{"formula": "Ta2W4Mo", "sg": "#166", "case": "under uniaxial strain of +0.8% in the [0001] direction", "xc": "GGA-PBEsol", "electronic density of states near the Fermi level (within about 0.2 eV) [states/eV per atom]": 0.390, "ΔE vs. the undeformed cell [meV atom⁻¹]": 0.951, "σ (uniaxial, tension positive) [GPa]": 2.221}